We ran HSE06-D3(BJ)//r2SCAN+rVV10 on the reaction O-SnCl3* + NH3 → O-SnCl2(NH2)* + HCl (co-reactant's ligand exchange; following O-H* + SnCl4 → O-SnCl3* + HCl; the grafted Sn is bonded to one O of the surface) on low-cristobalite SiO2(101) carrying 4.9 single (Q³) SiOH groups per 100 Å² (slab area 1.63 nm² per cell) and found that its calculated thin-slab band gap with surface states for the starting surface is 5.32 eV, its vacuum-referenced highest occupied level of the unreacted slab is -8.92 eV, its energy of the slab's lowest unoccupied state relative to the vacuum level before reaction is -3.60 eV, its calculated band gap Eg of the thin slab with surface states at the transition-state geometry is 5.76 eV, its calculated E_LUMO − E_HOMO of the thin slab after the step (surface states counted, any volatile product removed) is 5.67 eV and its ε_HOMO of the product slab relative to the vacuum level after removal of any volatile product is -8.57 eV.